Simulation summary

PBEsol gives NiAl (space group Pm-3m) (in shear on (110) along [1-11], other stresses relaxed) (remark: not checked against measurements) an engineering shear strain γm corresponding to the stress maximum of 33.9 %.
RPBE predicts that gold (space group Fm-3m) ((110)[1-10] shear loading, all other σij = 0) (remark: not checked against measurements; so low a stress is rough, and there may be a later peak) has an engineering shear strain γm corresponding to the stress maximum of 14 %.
RPBE predicts that tantalum(III) nitride (space group P-6m2) (WC prototype, fully relaxed shear in the (0001)[1-100] slip system) (remark: not checked against measurements) has an engineering shear strain γm corresponding to the stress maximum of 15.2 %.
r2SCAN gives carborundum (space group P63mc) (4H, (11-22)[-1-123] shear, all other stress components relaxed) (remark: not checked against measurements) an engineering shear strain γm corresponding to the stress maximum of 33.2 %.
PBEsol gives Al (space group Fm-3m) (in shear on (111) along [1-10], other stresses relaxed) (remark: not checked against measurements; in r2SCAN an instability sets in before the peak) an engineering shear strain γm corresponding to the stress maximum of 19.4 %.
RPBE predicts that iridium (space group Fm-3m) ((111)[1-10] shear loading, all other σij = 0) (remark: not checked against measurements; in r2SCAN an instability sets in before the peak) has an engineering shear strain γm corresponding to the stress maximum of 14 %.
r2SCAN gives zirconium boride (space group P6/mmm) (AlB2 prototype, fully relaxed shear in the (10-10)[-12-10] slip system) (remark: not checked against measurements) an engineering shear strain γm corresponding to the stress maximum of 17.5 %.
RPBE gives molybdenum (space group Im-3m) ((112)[-1-11] shear loading, all other σij = 0) (remark: not checked against measurements) an engineering shear strain γm corresponding to the stress maximum of 17.5 %.